Q: What does MACE-MPA-0 (machine-learned potential) give for Ti6CSb (space group #148)?
A: The compression modulus is 127 GPa.

Q: What does DFT (PBEsol) give for AgTa3 (space group #223)?
A: The V/N is 17.4 Å3/atom.

Task: estimate the HSE06+D3(BJ) result for Nb2MgO2F8 (space group #12) (remark: doubtful).
Answer: directional harmonic mean hole mass ⟨1/mh*⟩⁻¹ 5.530 m₀

Q: What does AM05 give for Zr2Hf (space group #191)?
A: The lowest q = 0 optical phonon frequency ν_opt (minus sign if imaginary) is 91.62 1/cm.

Q: What does r2SCAN+rVV10 give for Sc2GeSb2Te7 (space group #164) (+2% biaxial strain in the (0001) plane)?
A: The lattice parameter along the a axis is 4.284 Å, the c is 23.80 Å, the calculated density is 5.702 g/cm³, the mean NN distance is 2.967 Å, the minimum distance from Te to its nearest neighbors is 2.860 Å and the first-shell Te bond distance (max.) is 3.167 Å.

Q: What does r2SCAN+D3(BJ) give for AgZnAsO4 (space group #63)?
A: The lowest q = 0 optical phonon frequency ν_opt (minus sign if imaginary) is 36.60 1/cm, the mean clamped-ion dielectric constant is 4.087 and the zero-frequency electronic refractive index (directional average) is 2.022.

Q: What does HSE06 hybrid DFT give for Al2NbTi3N2 (space group #156) (remark: doubtful: it includes the strain energy of another functional's geometry)?
A: The ΔEf is -1.17 eV atom⁻¹.

Q: What does optB88-vdW give for SnGeSeTe (space group P21/m) (+2% uniaxial strain along [010])?
A: The V/N is 29.2 Å3/atom.

Q: What does PBEsol+DMFT give for Co2ScHf3 (space group #42)?
A: The largest persistent d-electron local moment in the paramagnet is 0.102 μB, the max. d-shell μ_inst is 1.429 μB and the quasiparticle mass renormalization is 1.097.

Q: What does AM05 give for Rh2MgCaO2 (space group #69)?
A: The V/N is 14.2 Å3/atom.

Q: What does r2SCAN meta-GGA give for Y3MgO (space group #47)?
A: The bulk resistivity at room temperature is 38.7 μΩ·cm.

Task: estimate the HSE06+D3(BJ) result for tantalum diselenide (space group #166) (+3.38% shear strain between [1-100] and [11-20]).
Answer: lowest q = 0 optical phonon frequency ν_opt (minus sign if imaginary) 156.0 1/cm

Q: What does vdW-DF2 give for silver(III) oxide (space group #43) (+3% uniaxial strain along [001], other dimensions held)?
A: The calculated band gap is 0.16 eV.

Q: What does r2SCAN meta-GGA give for ordered ZnS0.25Se0.75 (space group #8) (-1.5% biaxial strain in the (001) plane)?
A: The lowest q = 0 optical phonon frequency ν_opt (minus sign if imaginary) is 55.24 1/cm, the mean clamped-ion dielectric constant is 6.158 and the zero-frequency electronic refractive index (directional average) is 2.482.

Task: estimate the HSE06 hybrid DFT result for Zr2La2O5Te2 (space group #139) (at 12 GPa).
Answer: relative volume change -12.95 %

Task: estimate the r2SCAN meta-GGA result for Ga3InN3As (space group #8) (+1% biaxial strain in the (010) plane).
Answer: lowest q = 0 optical phonon frequency ν_opt (minus sign if imaginary) 76.23 1/cm

Q: What does HSE06 hybrid DFT give for In4TiSc3 (space group #139) (on the lattice of LuSc3In4)?
A: The calculated band gap is 0.00 eV.

Task: estimate the r2SCAN meta-GGA result for GaAl2Ag3Sc3Li3 (space group #44) (-1% biaxial strain in the (001) plane) (remark: without LO-TO splitting).
Answer: highest Γ-point phonon frequency 401 1/cm

Q: What does HSE06 hybrid DFT give for PbIrRuO6 (space group #149) (at 8 GPa) (remark: doubtful)?
A: The density of electronic states g(E) within roughly 0.2 eV on either side of the Fermi level is 0.044 states/eV per atom, the spin polarization P close to the Fermi level is 79.54 % and the largest on-site spin moment is 1.821 μB.

Task: estimate the DFT (PBEsol) result for Al6In2AgZn (space group #38).
Answer: compression modulus 68 GPa

Q: What does vdW-DF-C09 give for CrSc2N3 (space group #139) (remark: not the ground state)?
A: The density of electronic states g(E) within roughly 0.2 eV on either side of the Fermi level is 0.287 states/eV per atom, the spin polarization P close to the Fermi level is 67.44 % and the largest on-site spin moment is 2.592 μB.

Q: What does HSE06+D3(BJ) give for PoCl (space group #12) (+0.75% biaxial strain in the (001) plane)?
A: The lowest q = 0 optical phonon frequency ν_opt (minus sign if imaginary) is 33.65 1/cm.

Q: What does DFT (PBEsol) give for V3CN2 (space group #38) (remark: without LO-TO splitting)?
A: The highest Γ-point phonon frequency is 744 1/cm.

Q: What does DFT (PBEsol) give for ordered Rb0.25Li1.75O (space group #215)?
A: The CBM effective mass is 0.56 m₀.

Q: What does HSE06 hybrid DFT give for VNbC2 (space group I41/amd) (on the lattice of TaNbC2)?
A: The calculated band gap is 0.00 eV.

Q: What does AM05 give for CuAgPd (space group #156)?
A: The density of electronic states g(E) within roughly 0.2 eV on either side of the Fermi level is 0.411 states/eV per atom and the Fermi velocity averaged over the Fermi surface is 7.332 10⁵ m/s.

Q: What does rVV10 give for NbIr (space group P4/mmm)?
A: The calculated band gap is 0.00 eV.
As measured, NbIr (phase not stated) has a band gap of 0 eV (a metal, no gap).

Task: estimate the DFT (PBEsol) result for MgZr2Au3 (space group P4/mmm) (on the lattice of MgTi2Au3).
Answer: lowest q = 0 optical phonon frequency ν_opt (minus sign if imaginary) 75.10 1/cm

Task: estimate the GW (G0W0@r2SCAN) result for RbGeH3 (space group R3m).
Answer: calculated min. direct gap 3.325 eV

Q: What does PBEsol+SOC give for Ni8Co (space group #139)?
A: The density of electronic states g(E) within roughly 0.2 eV on either side of the Fermi level is 1.393 states/eV per atom, the largest on-site spin moment is 1.767 μB and the maximum magnitude of the site-projected orbital moment is 0.072 μB.

Task: estimate the HSE06 hybrid DFT result for ZnWO4 (space group P2/c) (+2% uniaxial strain along [010], other dimensions held).
Answer: lowest q = 0 optical phonon frequency ν_opt (minus sign if imaginary) 77.34 1/cm

Task: estimate the SevenNet-l3i5 (machine-learned potential) result for Au4V (space group #12).
Answer: V/N 17.4 Å3/atom